Simulation summary

## the 180° domain wall on (21-30) in wurtzite AlN, an IDB* with a kink every 2½ cells, whose step moves those kinks, at +2% biaxial strain across the polar axis
r²SCAN+rVV10 results
remark: not checked against measurements
DW energy: 263.5 mJ/m²
ΔE‡ for a one-step displacement of the whole domain wall, per wall area: 162.5 mJ/m²
activationless field for motion of the whole domain wall at 0 K: 23 MV/cm
polarization jump across the domain wall: 251.0 μC/cm2

## 180° domain wall on the (101̄0) plane in wurtzite Al₀.₈₃₃Mg₀.₀₈₃Si₀.₀₈₃N, zigzag IDB*, single disorder realization, 216 sites
HSE06 on r²SCAN+rVV10 geometries results
remark: not checked against measurements
DW energy: 255 mJ/m²
average barrier to domain-wall displacement by one step with the wall constrained to stay planar: 528 mJ/m²